Relaxed structures from a DFT study of a free-standing (101) film of 6 cation layers cut from tetragonal (P42/nmc) Hf0.5Zr0.5O2; indexed on a 3.6 × 3.6 × 5.2 Å cell, Hf and Zr in alternate planes, bare, doped with 1 Ca for Hf and 1 O vacancy per 45 Å² cell

They can include metastable forms, forms that only their symmetry keeps from distorting, and reference structures, such as a clean host or a free molecule. Many lattices were held, and may come from another functional. Learned potentials proposed many of the starting structures, and made any amorphous part.

A film (1 Ca, 11 Hf, 47 O and 12 Zr atoms), relaxed in r2SCAN+rVV10:
71
Lattice="7.1594 0 0 3.5797 6.2971 0 0 0 30.8" pbc="T T F"
O 4.104 5.965 7.021
O 3.618 0.236 7.103
O 8.766 3.483 7.24
O 5.398 3.462 7.637
Zr 1.679 1.075 7.88
Hf 3.368 4.348 7.985
Hf 7.174 4.602 8.032
Zr 5.077 1.406 8.205
O 8.975 5.676 8.704
O 7.121 1.617 8.823
O 3.309 2.291 8.768
O 5.851 5.871 9.159
O 7.611 3.966 9.931
O 3.623 4.511 9.997
O 5.09 1.424 10.308
O 1.779 1.554 10.937
Hf 6.957 2.295 10.935
Zr 8.854 5.506 10.875
Hf 3.488 2.634 11.032
Zr 5.17 5.713 11.128
O 5.384 3.675 11.628
O 6.894 0.261 11.683
O 7.148 5.883 11.826
O 2.284 3.95 12.1
O 4.042 1.971 12.908
O 7.203 2.512 12.973
O 5.114 5.741 13.304
Zr 5.294 3.522 13.822
Hf 3.381 0.317 13.934
O 8.96 5.875 13.911
Hf 7.102 0.642 14.028
Zr 8.762 3.725 14.096
O 1.818 1.704 14.621
O 6.918 4.566 14.656
O 3.583 3.908 14.784
O 5.874 1.97 15.076
O 4.071 6.292 15.901
O 3.626 0.531 15.954
O 8.711 3.752 16.277
Zr 1.73 1.539 16.843
O 5.387 3.901 16.86
Hf 3.399 4.621 16.889
Hf 7.106 4.951 16.977
Zr 5.207 1.769 17.065
O 9.002 6.016 17.535
O 3.366 2.592 17.629
O 7.167 1.931 17.778
O 5.919 6.274 18.066
O 7.612 4.335 18.872
O 3.635 4.851 18.934
O 5.156 1.768 19.266
Zr 8.91 5.875 19.681
O 1.824 1.885 19.793
Hf 7.013 2.636 19.934
Hf 3.536 2.993 19.991
Zr 5.278 6.011 20.078
O 5.452 3.963 20.505
O 6.947 0.51 20.694
O 3.745 0.126 20.802
O 9.299 4.336 20.956
O 3.594 2.572 21.974
O 7.329 2.688 21.974
O 5.326 6.04 22.148
Hf 3.52 0.654 22.835
Zr 7.274 0.745 22.924
Zr 9.036 3.749 22.907
Ca 5.436 3.814 22.852
O 5.39 1.271 23.443
O 7.524 5.021 23.438
O 3.315 5.038 23.503
O 1.859 1.718 23.779

A film (1 Ca, 11 Hf, 47 O and 12 Zr atoms), relaxed in r2SCAN+rVV10:
71
Lattice="7.1594 0 0 3.5797 6.2971 0 0 0 30.5" pbc="T T F"
O 3.563 0.264 7.016
O 7.129 0.262 7.018
O 5.337 3.758 7.208
O 8.918 3.755 7.208
Hf 3.549 4.675 7.844
Hf 7.129 4.676 7.845
Zr 1.75 1.442 7.926
Zr 5.328 1.433 7.926
O 3.544 2.347 8.51
O 7.125 2.347 8.507
O 5.345 5.86 8.748
O 8.92 5.854 8.756
O 3.556 4.469 9.908
O 7.129 4.466 9.909
O 1.755 1.699 10.157
O 5.335 1.699 10.156
Hf 3.545 2.584 10.75
Hf 7.124 2.583 10.746
Zr 5.334 5.702 10.804
Zr 8.917 5.7 10.813
O 3.545 0.287 11.389
O 7.125 0.292 11.391
O 5.34 3.8 11.636
O 8.926 3.8 11.641
O 3.562 2.385 12.832
O 7.132 2.394 12.83
O 5.331 5.943 13.128
O 8.917 5.954 13.141
Hf 3.537 0.52 13.705
Hf 7.13 0.53 13.716
Zr 8.902 3.647 13.73
Zr 5.334 3.653 13.713
O 3.541 4.504 14.326
O 7.116 4.525 14.319
O 1.761 1.769 14.583
O 5.368 1.774 14.596
O 7.204 0.325 15.773
O 3.531 0.359 15.759
O 5.335 3.914 16.092
O 8.89 3.886 16.056
Hf 3.511 4.748 16.62
Zr 1.748 1.589 16.675
Zr 5.31 1.657 16.662
Hf 7.112 4.792 16.661
O 7.12 2.437 17.308
O 3.522 2.506 17.27
O 8.92 6.015 17.406
O 5.444 6.052 17.603
O 7.25 4.571 18.724
O 3.529 4.665 18.687
O 5.284 1.774 18.983
O 1.766 1.86 19.191
Zr 8.918 5.861 19.443
Hf 7.04 2.693 19.644
Hf 3.549 2.821 19.674
Zr 5.346 5.843 19.724
O 5.348 3.89 20.305
O 3.695 0.308 20.441
O 7.006 0.411 20.376
O 9.072 4.185 20.601
O 3.485 2.56 21.693
O 7.268 2.61 21.673
O 5.337 5.989 21.828
Hf 3.46 0.641 22.544
Zr 7.246 0.667 22.576
Zr 8.958 3.694 22.59
Ca 5.365 3.762 22.584
O 5.352 1.222 23.104
O 7.473 4.988 23.119
O 3.264 4.984 23.153
O 1.796 1.661 23.484

A film (1 Ca, 11 Hf, 47 O and 12 Zr atoms), relaxed in r2SCAN+rVV10:
71
Lattice="7.1594 0 0 3.5797 6.2971 0 0 0 30.7" pbc="T T F"
O 4.389 3.642 6.981
O 3.322 0.647 7.068
O 7.056 0.79 7.186
O 8.764 3.826 7.565
Zr 5.039 1.939 7.834
Hf 3.373 5.107 7.939
Zr 1.668 1.654 7.97
Hf 7.185 5.091 8.166
O 5.283 5.801 8.646
O 6.393 3.171 8.735
O 8.798 6.202 8.733
O 3.437 2.196 9.113
O 0.935 1.535 9.893
O 3.391 4.79 9.955
O 7.182 5.022 10.242
Zr 5.223 5.993 10.822
O 5.399 1.629 10.87
Hf 7.013 2.98 10.882
Zr 9.003 5.891 10.99
Hf 3.654 2.836 11.063
O 8.969 3.643 11.576
O 5.282 4.044 11.617
O 2.872 0.99 11.722
O 3.597 6.278 12.063
O 7.069 2.633 12.925
O 8.187 5.66 12.876
O 3.703 2.828 13.225
Zr 8.902 3.803 13.763
O 5.506 5.732 13.836
Hf 3.544 0.806 13.877
Hf 7.336 0.658 14.035
Zr 5.506 3.695 13.97
O 5.503 1.457 14.562
O 1.795 1.858 14.586
O 2.986 5.099 14.678
O 7.285 4.093 15.031
O 3.599 0.463 15.903
O 4.715 3.462 15.859
O 7.384 0.644 16.195
Zr 5.425 1.618 16.78
O 2.043 3.55 16.779
Hf 3.639 4.92 16.825
Zr 2.032 1.525 16.923
Hf 7.457 4.747 16.991
O 5.605 5.56 17.471
O 9.058 5.953 17.552
O 6.683 2.915 17.661
O 3.787 1.894 18.024
O 1.29 1.307 18.827
O 3.718 4.579 18.877
O 7.482 4.741 19.17
Zr 5.549 5.712 19.612
O 5.702 1.374 19.711
Hf 7.317 2.714 19.863
Zr 9.314 5.623 19.928
Hf 3.903 2.554 20.014
O 2.063 3.404 20.44
O 5.519 3.818 20.624
O 3.296 0.537 20.681
O 4.064 6.148 20.907
O 7.201 2.362 21.902
O 9.007 5.737 21.933
O 3.897 2.469 22.078
Hf 7.243 0.366 22.822
Zr 3.784 0.469 22.789
Ca 9.097 3.509 22.783
Zr 5.562 3.412 22.855
O 6.977 4.787 23.331
O 1.917 1.049 23.397
O 4.058 4.76 23.426
O 5.56 1.39 23.719

A film (1 Ca, 11 Hf, 47 O and 12 Zr atoms), relaxed in r2SCAN+rVV10:
71
Lattice="7.1594 0 0 3.5797 6.2971 0 0 0 30.4" pbc="T T F"
O 3.6 0.272 6.995
O 7.171 0.268 7.009
O 5.379 3.762 7.191
O 8.972 3.761 7.193
Hf 3.597 4.679 7.824
Hf 7.175 4.684 7.834
Zr 1.807 1.446 7.913
Zr 5.386 1.441 7.909
O 3.596 2.343 8.51
O 7.176 2.364 8.477
O 5.399 5.863 8.735
O 8.952 5.859 8.736
O 3.6 4.477 9.883
O 7.175 4.468 9.905
O 1.794 1.702 10.141
O 5.398 1.699 10.138
Hf 3.598 2.586 10.734
Hf 7.175 2.586 10.73
Zr 5.38 5.701 10.794
Zr 8.968 5.704 10.79
O 3.596 0.311 11.348
O 7.173 0.276 11.402
O 5.364 3.798 11.622
O 8.993 3.802 11.62
O 3.61 2.388 12.843
O 7.174 2.398 12.795
O 5.403 5.944 13.107
O 8.944 5.948 13.12
Hf 3.588 0.519 13.674
Hf 7.173 0.522 13.712
Zr 5.385 3.64 13.708
Zr 8.961 3.66 13.703
O 7.167 4.493 14.344
O 3.597 4.553 14.26
O 1.75 1.759 14.547
O 5.468 1.767 14.599
O 3.57 0.372 15.697
O 7.226 0.315 15.822
O 8.995 3.879 16.003
O 5.343 3.911 16.072
Zr 1.815 1.598 16.596
Hf 3.563 4.731 16.633
Hf 7.168 4.77 16.619
Zr 5.389 1.634 16.692
O 7.212 2.546 17.208
O 3.57 2.468 17.288
O 8.839 5.963 17.405
O 5.59 6.056 17.56
O 3.606 4.835 18.681
O 7.215 4.576 18.761
O 5.586 1.624 18.969
O 1.567 1.601 19.316
Zr 8.941 5.813 19.462
Zr 5.285 5.847 19.602
Ca 3.586 2.646 19.677
Hf 7.121 2.753 19.682
O 5.408 3.897 20.43
O 3.751 0.284 20.553
O 6.931 0.095 20.679
O 8.885 4.002 20.681
O 7.009 2.505 21.816
O 5.385 5.854 21.95
O 3.744 2.564 22.05
Zr 5.377 3.876 22.407
Hf 7.211 0.541 22.621
Hf 3.521 0.584 22.571
Zr 8.976 3.585 22.632
O 7.305 4.735 23.185
O 3.44 4.788 23.22
O 5.366 0.804 23.326
O 1.758 1.604 23.405

A film (1 Ca, 11 Hf, 47 O and 12 Zr atoms), relaxed in r2SCAN+rVV10:
71
Lattice="7.1594 0 0 3.5797 6.2971 0 0 0 30.4" pbc="T T F"
O 3.585 0.233 7.002
O 7.173 0.232 7.005
O 5.37 3.721 7.197
O 8.952 3.73 7.189
Hf 3.58 4.644 7.83
Hf 7.164 4.645 7.83
Zr 1.784 1.397 7.908
Zr 5.363 1.415 7.919
O 3.573 2.316 8.496
O 7.164 2.319 8.492
O 5.377 5.824 8.739
O 8.952 5.825 8.737
O 3.589 4.437 9.895
O 7.158 4.436 9.897
O 1.788 1.657 10.147
O 5.37 1.674 10.136
Hf 3.574 2.552 10.735
Hf 7.163 2.552 10.733
Zr 5.37 5.669 10.797
Zr 8.95 5.659 10.791
O 3.59 0.258 11.376
O 7.151 0.256 11.38
O 5.369 3.759 11.627
O 8.955 3.771 11.623
O 3.552 2.36 12.819
O 7.191 2.363 12.815
O 5.371 5.92 13.104
O 8.949 5.886 13.133
Hf 3.586 0.49 13.686
Hf 7.155 0.493 13.687
Zr 5.372 3.619 13.698
Zr 8.949 3.619 13.732
O 3.605 4.477 14.331
O 7.136 4.476 14.334
O 5.377 1.745 14.531
O 1.785 1.709 14.584
O 3.651 0.317 15.736
O 7.093 0.314 15.743
O 8.95 3.87 16.039
O 5.37 3.785 16.12
Zr 1.786 1.55 16.635
Zr 5.366 1.587 16.627
Hf 3.591 4.744 16.642
Hf 7.151 4.749 16.655
O 3.537 2.392 17.33
O 7.196 2.385 17.34
O 5.383 5.967 17.385
O 8.937 5.972 17.471
O 7.276 4.526 18.743
O 3.48 4.553 18.723
O 5.367 1.758 18.947
O 1.779 1.862 19.283
Zr 8.95 5.797 19.497
Zr 3.607 2.705 19.638
Hf 7.093 2.678 19.635
Ca 5.375 5.864 19.629
O 5.378 3.766 20.437
O 3.856 0.385 20.593
O 6.895 0.404 20.577
O 8.997 4.098 20.715
O 7.113 2.625 21.84
O 3.662 2.615 21.879
O 5.378 5.832 21.989
Zr 5.382 3.868 22.386
Hf 3.526 0.601 22.574
Hf 7.235 0.607 22.563
Zr 8.967 3.631 22.652
O 3.406 4.848 23.202
O 7.356 4.84 23.203
O 5.385 1.021 23.268
O 1.795 1.629 23.398

A film (1 Ca, 11 Hf, 47 O and 12 Zr atoms), relaxed in r2SCAN+rVV10:
71
Lattice="7.1594 0 0 3.5797 6.2971 0 0 0 30.4" pbc="T T F"
O 3.567 0.259 7.007
O 7.149 0.259 7.007
O 5.368 3.749 7.201
O 8.948 3.756 7.193
Hf 3.576 4.672 7.834
Hf 7.158 4.672 7.833
Zr 1.797 1.428 7.913
Zr 5.376 1.439 7.922
O 3.576 2.345 8.498
O 7.167 2.344 8.498
O 5.362 5.853 8.741
O 8.942 5.85 8.742
O 3.583 4.464 9.9
O 7.148 4.464 9.899
O 5.371 1.7 10.14
O 1.791 1.684 10.151
Hf 3.577 2.578 10.739
Hf 7.166 2.579 10.737
Zr 5.369 5.695 10.799
Zr 8.949 5.685 10.796
O 3.588 0.284 11.381
O 7.15 0.285 11.381
O 5.367 3.785 11.63
O 8.946 3.798 11.624
O 3.547 2.388 12.82
O 7.189 2.389 12.82
O 5.368 5.945 13.105
O 8.949 5.911 13.135
Hf 3.584 0.517 13.687
Hf 7.154 0.519 13.688
Zr 5.37 3.645 13.701
Zr 8.947 3.644 13.734
O 3.603 4.501 14.336
O 7.134 4.504 14.334
O 5.371 1.77 14.529
O 1.786 1.733 14.585
O 3.649 0.342 15.738
O 7.092 0.34 15.742
O 8.946 3.892 16.038
O 5.371 3.809 16.119
Zr 1.786 1.574 16.636
Zr 5.365 1.609 16.625
Hf 3.59 4.768 16.64
Hf 7.149 4.773 16.654
O 3.537 2.419 17.326
O 7.195 2.407 17.341
O 5.38 5.99 17.384
O 8.94 5.994 17.467
O 7.277 4.55 18.74
O 3.481 4.576 18.722
O 5.365 1.779 18.943
O 1.781 1.885 19.277
Zr 8.951 5.819 19.493
Zr 3.607 2.728 19.634
Hf 7.092 2.699 19.627
Ca 5.377 5.887 19.628
O 5.38 3.787 20.431
O 3.857 0.405 20.591
O 6.896 0.428 20.571
O 9.001 4.12 20.71
O 7.116 2.647 21.834
O 3.665 2.637 21.875
O 5.38 5.853 21.986
Zr 5.387 3.888 22.38
Hf 3.528 0.622 22.57
Hf 7.236 0.628 22.558
Zr 8.97 3.653 22.648
O 3.406 4.871 23.198
O 7.359 4.861 23.199
O 5.387 1.045 23.263
O 1.796 1.65 23.393

A film (1 Ca, 11 Hf, 47 O and 12 Zr atoms), relaxed in r2SCAN+rVV10:
71
Lattice="7.1594 0 0 3.5797 6.2971 0 0 0 30.7" pbc="T T F"
O 7.646 6.018 7.018
O 7.156 0.292 7.098
O 5.144 3.537 7.233
O 8.937 3.516 7.635
Zr 5.218 1.129 7.877
Hf 6.905 4.402 7.979
Hf 3.553 4.657 8.027
Zr 1.456 1.462 8.201
O 5.354 5.731 8.696
O 3.5 1.668 8.819
O 6.846 2.347 8.765
O 9.394 5.926 9.156
O 3.994 4.018 9.924
O 7.161 4.568 9.989
O 1.468 1.477 10.302
O 5.318 1.608 10.936
Hf 3.335 2.349 10.933
Zr 5.232 5.561 10.866
Hf 7.027 2.69 11.024
Zr 8.704 5.766 11.122
O 8.921 3.729 11.619
O 3.271 0.316 11.676
O 3.525 5.931 11.819
O 5.824 4.004 12.091
O 7.585 2.023 12.899
O 3.578 2.567 12.969
O 8.649 5.793 13.298
Zr 8.83 3.571 13.82
Hf 6.918 0.368 13.913
O 5.335 5.932 13.889
Hf 3.473 0.696 14.024
Zr 5.148 3.793 14.086
O 5.36 1.759 14.593
O 3.294 4.617 14.655
O 7.123 3.97 14.774
O 2.256 2.026 15.083
O 4.007 0.056 15.906
O 7.168 0.571 15.93
O 5.1 3.827 16.266
Zr 5.295 1.613 16.773
O 8.924 3.967 16.884
Hf 6.947 4.671 16.922
Hf 3.483 5.018 16.951
Zr 1.629 1.809 17.097
O 6.924 2.624 17.585
O 5.339 6.042 17.56
O 3.618 2.083 17.742
O 5.883 0.083 18.069
O 3.881 4.431 18.906
O 7.18 5.019 18.944
O 1.729 1.722 19.262
Zr 5.272 5.875 19.726
Hf 3.406 2.729 19.932
O 5.128 1.757 20.027
Ca 7.057 2.846 20.003
Zr 8.736 6.043 20.005
O 9.014 4.035 20.669
O 3.217 0.302 20.94
O 7.259 0.267 20.853
O 5.333 4.231 21.055
O 3.343 2.632 22.136
O 8.847 5.964 22.221
O 7.296 2.664 22.324
Zr 8.917 3.976 22.675
Hf 7.028 0.678 22.847
Hf 3.548 0.673 22.921
Zr 5.344 3.719 22.944
O 3.632 4.859 23.48
O 6.955 4.905 23.524
O 1.704 0.894 23.625
O 5.28 1.704 23.682

A film (1 Ca, 11 Hf, 47 O and 12 Zr atoms), relaxed in r2SCAN+rVV10:
71
Lattice="7.1594 0 0 3.5797 6.2971 0 0 0 30.5" pbc="T T F"
O 3.613 0.358 7.037
O 7.252 0.359 6.975
O 5.409 3.838 7.192
O 8.958 3.862 7.191
Hf 3.605 4.779 7.843
Hf 7.189 4.757 7.822
Zr 1.778 1.501 7.907
Zr 5.358 1.562 7.919
O 7.169 2.418 8.53
O 3.589 2.478 8.458
O 5.369 5.931 8.75
O 9.04 5.964 8.726
O 3.617 4.555 9.935
O 7.2 4.573 9.869
O 1.828 1.775 10.132
O 5.353 1.792 10.143
Hf 3.578 2.669 10.715
Hf 7.174 2.672 10.753
Zr 5.388 5.776 10.808
Zr 8.967 5.798 10.783
O 7.181 0.425 11.336
O 3.595 0.351 11.421
O 8.916 3.877 11.593
O 5.489 3.888 11.661
O 3.57 2.516 12.755
O 7.241 2.466 12.888
O 5.355 6.032 13.148
O 9.004 5.992 13.072
Zr 8.988 3.723 13.648
Hf 3.6 0.632 13.675
Hf 7.149 0.583 13.703
Zr 5.41 3.759 13.775
O 7.236 4.671 14.339
O 3.582 4.579 14.366
O 5.283 1.794 14.45
O 1.998 1.895 14.622
O 7.19 0.66 15.74
O 3.64 0.45 15.794
O 5.604 3.716 16.052
Zr 5.373 1.637 16.545
O 8.721 3.68 16.472
Zr 1.727 1.637 16.677
Ca 3.598 4.749 16.735
Hf 7.14 4.915 16.692
O 5.443 5.996 17.441
O 3.762 2.353 17.671
O 8.854 6.1 17.683
O 6.911 2.099 17.834
O 7.034 4.605 18.898
O 3.731 4.673 19.106
O 1.821 1.601 19.15
Zr 5.402 5.86 19.498
Zr 8.992 5.688 19.65
Hf 3.496 2.676 19.727
Hf 7.263 2.641 19.755
O 3.854 0.6 20.281
O 6.935 0.613 20.332
O 8.934 3.757 20.384
O 5.393 3.129 20.498
O 5.404 5.736 21.544
O 3.309 2.477 21.891
O 7.458 2.47 21.94
O 8.974 5.69 21.951
Hf 7.296 0.437 22.499
Hf 3.508 0.457 22.493
Zr 5.396 3.476 22.578
Zr 8.967 3.798 22.59
O 5.371 1.544 23.237
O 3.731 4.62 23.27
O 7.058 4.626 23.271
O 1.824 0.983 23.525

A film (1 Ca, 11 Hf, 47 O and 12 Zr atoms), relaxed in r2SCAN+rVV10:
71
Lattice="7.1594 0 0 3.5797 6.2971 0 0 0 30.5" pbc="T T F"
O 7.173 1.075 6.99
O 5.496 3.771 7.228
O 8.849 3.767 7.231
O 3.59 0.487 7.297
Hf 3.593 4.573 7.944
Zr 1.723 1.588 7.996
Zr 5.466 1.589 7.999
Hf 7.173 4.825 7.96
O 3.595 2.685 8.575
O 5.099 5.866 8.595
O 9.243 5.867 8.593
O 7.169 2.682 8.969
O 7.173 5.178 10.025
O 3.589 4.621 10.121
O 2.053 1.448 10.202
O 5.132 1.445 10.204
Hf 3.593 2.678 10.806
Zr 5.289 5.706 10.802
Zr 9.052 5.704 10.805
Hf 7.171 2.511 11.007
O 7.169 0.512 11.375
O 5.463 3.662 11.507
O 8.884 3.655 11.514
O 3.615 2.147 12.715
O 5.682 5.924 12.819
O 8.659 5.904 12.831
O 7.168 2.584 13.05
Ca 7.172 0.451 13.782
Zr 5.436 3.604 13.822
Zr 8.882 3.627 13.825
Hf 3.588 0.501 13.939
O 3.587 4.447 14.049
O 7.157 4.591 14.54
O 1.928 1.748 14.697
O 5.256 1.738 14.703
O 3.588 0.331 15.988
O 7.169 0.304 16.051
O 5.311 3.929 16.085
O 9.016 3.941 16.079
Zr 1.789 1.53 16.783
Zr 5.383 1.532 16.788
Hf 3.586 4.741 16.841
Hf 7.163 4.718 16.802
O 7.168 2.546 17.295
O 3.582 2.46 17.429
O 5.449 5.941 17.692
O 8.886 5.942 17.694
O 7.166 4.539 18.915
O 3.59 4.583 18.88
O 1.76 1.795 19.107
O 5.409 1.801 19.104
Hf 3.583 2.657 19.689
Hf 7.165 2.668 19.734
Zr 5.384 5.771 19.778
Zr 8.941 5.768 19.777
O 3.585 0.432 20.345
O 7.16 0.374 20.399
O 5.357 3.872 20.612
O 8.982 3.87 20.607
O 3.59 2.505 21.764
O 7.174 2.497 21.772
O 5.394 6.032 22.002
O 8.929 6.023 22.004
Hf 7.153 0.588 22.559
Hf 3.578 0.656 22.575
Zr 5.383 3.676 22.698
Zr 8.951 3.674 22.698
O 7.164 4.619 23.333
O 3.587 4.673 23.304
O 1.822 1.777 23.51
O 5.376 1.771 23.502

A film (1 Ca, 11 Hf, 47 O and 12 Zr atoms), relaxed in r2SCAN+rVV10:
71
Lattice="7.1594 0 0 3.5797 6.2971 0 0 0 30.8" pbc="T T F"
O 7.119 1.089 6.98
O 8.805 3.754 7.245
O 3.542 0.432 7.296
O 5.442 3.743 7.271
Zr 1.659 1.547 8.029
Zr 5.422 1.56 8.007
Hf 3.538 4.508 7.976
Hf 7.133 4.798 7.955
O 3.528 2.617 8.593
O 9.225 5.848 8.608
O 4.998 5.857 8.635
O 7.149 2.629 8.992
O 7.116 5.201 9.989
O 3.522 4.533 10.146
O 5.09 1.416 10.206
O 2.003 1.419 10.274
Zr 5.242 5.626 10.831
Zr 8.99 5.653 10.778
Hf 3.568 2.613 10.867
Hf 7.131 2.427 11.023
O 7.128 0.411 11.402
O 5.483 3.607 11.434
O 8.728 3.679 11.568
O 8.629 6.269 12.706
O 3.386 2.133 12.808
O 5.527 5.956 12.883
O 7.216 2.295 13.091
O 3.322 4.627 13.633
Hf 6.921 0.351 13.76
Zr 8.955 3.335 13.794
Ca 5.382 3.628 13.799
Zr 3.508 0.38 14.034
O 7.459 4.609 14.506
O 1.823 1.498 14.804
O 5.273 1.48 14.754
O 10.543 6.229 15.775
O 9.259 3.696 16.119
O 5.399 4.138 16.115
O 3.529 0.213 16.216
Hf 7.36 4.468 16.663
Zr 5.523 1.261 16.759
Zr 2.01 1.582 16.898
O 7.225 2.358 16.905
Hf 3.724 4.657 17.037
O 3.878 2.439 17.507
O 8.992 5.711 17.788
O 4.953 6.199 17.934
O 6.82 4.27 18.713
O 1.863 2.293 19.028
O 5.713 1.671 19.144
O 3.616 4.49 19.19
Hf 3.85 2.479 19.678
Zr 5.555 5.561 19.788
O 3.673 0.376 19.874
Zr 9.209 5.897 19.865
Hf 7.314 2.701 19.967
O 0.335 0.484 20.513
O 5.405 3.673 20.802
O 8.534 4.227 20.903
O 3.206 2.34 21.646
O 5.469 0.272 22.031
O 5.723 5.923 22.035
O 7.195 2.501 22.114
Hf 0.362 0.491 22.579
Zr 8.989 3.617 22.813
Hf 3.73 0.836 22.903
Zr 5.616 3.828 22.856
O 3.623 4.783 23.19
O 7.387 4.716 23.599
O 1.821 1.636 23.693
O 4.863 2.232 23.82

A film (1 Ca, 11 Hf, 47 O and 12 Zr atoms), relaxed in r2SCAN+rVV10:
71
Lattice="7.1594 0 0 3.5797 6.2971 0 0 0 30.9" pbc="T T F"
O 3.261 1.357 6.983
O 5.285 3.773 7.113
O 6.985 0.38 7.253
O 8.89 3.758 7.613
Zr 5.041 1.601 7.905
Zr 1.508 1.473 7.967
Hf 3.614 4.695 8.013
Hf 6.991 4.445 8.213
O 5.434 5.75 8.691
O 6.868 2.479 8.769
O 8.162 6.14 8.794
O 3.984 2.903 9.145
O 3.301 5.409 9.907
O 1.762 1.603 10.004
O 7.006 4.451 10.299
O 5.462 1.474 10.863
Zr 5.211 5.704 10.897
Zr 8.695 5.657 10.919
Hf 7.242 2.441 10.998
Hf 3.563 2.359 11.099
O 9.1 3.58 11.576
O 3.338 0.349 11.653
O 4.68 3.991 11.795
O 0.541 0.712 12.078
O 6.977 3.229 12.883
O 8.958 5.746 12.991
O 3.539 2.29 13.291
Zr 8.935 3.539 13.75
O 5.587 5.623 13.784
Zr 5.215 3.524 13.946
Hf 3.774 0.288 14.025
Hf 7.213 0.281 14.07
O 5.565 1.499 14.535
O 3.412 4.567 14.6
O 1.371 1.81 14.731
O 7.886 4.635 15.086
O 3.439 0.416 16.048
O 5.434 3.865 16.067
O 7.229 0.283 16.161
Zr 1.752 1.413 16.839
Ca 5.359 1.596 16.85
O 3.064 2.876 16.764
Hf 3.709 4.719 16.963
Zr 7.103 4.747 17.002
O 7.428 2.697 17.525
O 8.939 5.573 17.727
O 5.413 5.775 17.826
O 3.602 4.318 18.997
O 5.361 2.061 19.143
O 2.075 1.675 19.173
O 7.083 4.534 19.269
Hf 7.331 2.487 19.685
Zr 9.09 5.512 19.799
O 7.191 0.382 19.96
Zr 5.497 5.796 19.989
Hf 3.704 2.607 20.108
O 3.852 0.388 20.582
O 8.979 3.675 20.802
O 5.009 4.092 21.068
O 6.854 2.338 21.734
O 1.843 0.172 22.105
O 9.277 5.866 22.113
O 3.547 2.409 22.208
Hf 3.911 0.401 22.652
Zr 9.148 3.754 22.916
Hf 7.273 0.817 22.955
Zr 5.383 3.558 22.961
O 7.177 4.727 23.319
O 3.745 4.589 23.7
O 5.378 1.571 23.757
O 1.266 2.164 23.917
